First-principles data

According to GGA-PBEsol, Pb2FeH6 (Fm-3m) has a me* of 0.54 mₑ.
At the SCAN level, Ag2 Mg1 O4 Si1 (I-4, no. 82) (at a pressure of 6 GPa) shows a me* of 0.39 mₑ.
According to SCAN, Ge2 Hf1 N8 Si3 (Pm, no. 6) has a me* of 0.39 mₑ.
According to rVV10, As2 C2 F12 N2 Te4 (P21/c, no. 14) (at a pressure of 2 GPa) has a me* of 1.20 mₑ.
At the r²SCAN level, At1 La3 O4 (P4/mmm, no. 123) shows a me* of 1.41 mₑ.
According to mBEEF, CsNa2SbSe4 (I-42m) (+1.6% uniaxial strain along [100], other dimensions held) has a me* of 1.14 mₑ.
At the HSE level, Lu2 Mg1 O6 Si1 (R-3, no. 148) shows a me* of 0.40 mₑ.
At the r²SCAN level, the sodium aluminum tungsten oxide NaAlW2O8 (P-3m1, no. 164) (remark: doubtful) shows a me* of 2.57 mₑ.
At the r²SCAN level, tetragonal HfO2 shows a me* of 0.88 mₑ.
According to r²SCAN+D3(BJ), As2 S2 Se1 (R3m, no. 160) ((0001) plane strained biaxially by +0.5%) has a me* of 0.21 mₑ.
According to GGA-PBEsol, Ba2 Ge1 O4 (P21/c, no. 14) has a me* of 0.39 mₑ.
At the r²SCAN level, the lanthanum yttrium tantalum oxide LaYTa2O8 (C2, no. 5) ((001) plane strained biaxially by +2%) (remark: doubtful) shows a me* of 1.55 mₑ.
According to r²SCAN-L, S1 Se1 (C2, no. 5) (remark: doubtful) has a me* of 0.74 mₑ.
According to r²SCAN+D3(BJ), C1 Cd1 F1 O3 Rb1 (P-6m2, no. 187) has a me* of 0.43 mₑ.
At the rVV10 level, C10H8Cl2CuI2N2 (P-1, no. 2) (remark: doubtful: the result may have an error that comes from the set-up or the analysis) shows a me* of 4.58 mₑ.
According to rev-vdW-DF2, CO2-III (Cmce) (at 2 GPa) has a me* of 0.77 mₑ.